Calculated properties

* TlV<sub>3</sub>O<sub>8</sub> [Cmcm, No. 63]: r2SCAN D<sub>calc</sub> 5.06 g/cm³, energy above the convex hull of competing phases 16 meV/atom, cohesive energy 5.56 eV atom⁻¹
* PbY8Sc7O16(O2)8 [Pm]: r2SCAN net magnetic moment μ 0.00 Bohr magnetons per atom
* CsCe<sub>12</sub>O<sub>24</sub> [P2/m, No. 10]: r2SCAN computed bandgap energy 0.00 eV
* YRhO3 [Cmcm], Sr on Y's site: the study of a defect in DD-RSH-CAM (with r2SCAN's lattice and size correction) DD-RSH-CAM acceptor transition level of the defect relative to the valence band maximum 0.87 eV, distance of the deepest charge transition level from the closer band edge, calculated with DD-RSH-CAM 0.87 eV